Simulation summary

Compound, Symmetry, System, Theory, Mean atomic volume [Å³/atom]
BaSbAs, P21/m, +1% uniaxial strain along [001], r2SCAN, 33